rev-vdW-DF2 predicts that the band of the Si-O stretch of OH bonded to Si (mixed with the motion of the slab's own bonds; bend of OH bonded to Si; the higher in wavenumber of 2 such; 2 modes per cell) at the reacting site after the step O-HfBr3* + H2O → O-HfBr2(OH)* + HBr (earlier: HfBr4 binds at O-H and loses Br as HBr) on (101) surface of α-cristobalite SiO2 with 4.9 Q³ silanols/nm² (cell area 1.6 nm²) (remark: not checked against measurements; the product may have lower forms) has an integrated IR absorption intensity per cell, polarised along the surface normal of 3.7 km/mol.